{"formula": "CO adsorbed on Si(111), with one H on each top Si atom", "case": "coverage 0.87 per nm², intact", "xc": "RPBE-D3//r2SCAN+rVV10", "remark": "not checked against measurements", "adsorption energy (negative if bound) [eV]": -0.10}
{"formula": "EtOH adsorbed on 4H-SiC(0001), with one OH on each top Si atom", "case": "coverage 1.02 per nm², intact", "xc": "RPBE-D3//r2SCAN+rVV10", "remark": "not checked against measurements; an idealized termination", "adsorption energy (negative if bound) [eV]": -0.43}
{"formula": "HBr adsorbed on hydroxylated α-quartz SiO2(0001) with 9.7 geminal OH groups per nm²", "case": "not dissociated, surface concentration 0.70E14 cm-2", "xc": "HSE06-D3//r2SCAN+rVV10", "remark": "the same calculation in r2SCAN+rVV10 missed its lab check", "adsorption energy (negative if bound) [eV]": -0.27}
{"formula": "cyclo[CH2CH2CH2CH2CH2] adsorbed on δ-phase Ni2Si(100) with Ni termination (axes b < a < c)", "xc": "r2SCAN+rVV10//rev-vdW-DF2", "remark": "the same calculation in rev-vdW-DF2 missed its lab check", "adsorption energy (negative if bound) [eV]": -0.80, "formation energy (against CH4(g) and H2(g)) [eV]": 3.13}
{"formula": "SiF3CH3 on Ru(0001)", "xc": "RPBE//rev-vdW-DF2", "remark": "the same calculation in rev-vdW-DF2 missed its lab check", "adsorption energy (negative if bound) [eV]": 0.20, "formation energy (against CH4(g), SiH4(g), HF(g) and H2(g)) [eV]": -3.18}
{"formula": "AlClF2/IrAl(110) with mixed Al/Ir termination", "xc": "optB88-vdW//rev-vdW-DF2", "remark": "the same calculation in rev-vdW-DF2 missed its lab check", "adsorption energy (negative if bound) [eV]": -2.31, "formation energy (against Al(s), HCl(g), HF(g) and H2(g)) [eV]": -6.12}
{"formula": "CH3NCH2 on Rh(111)", "xc": "RPBE//rev-vdW-DF2", "remark": "the same calculation in rev-vdW-DF2 missed its lab check", "adsorption energy (negative if bound) [eV]": -0.65, "formation energy (against CH4(g), NH3(g) and H2(g)) [eV]": 2.66}
{"formula": "HNMe2 adsorbed on AlN(0001), with NH2 on three in four of the top Al atoms and NH3 on the rest", "case": "not dissociated, surface concentration 1.00E14 cm-2", "xc": "HSE06-D3//r2SCAN+rVV10", "remark": "not checked against measurements; the slab has an unscreened polarization field", "adsorption energy (negative if bound) [eV]": -0.45}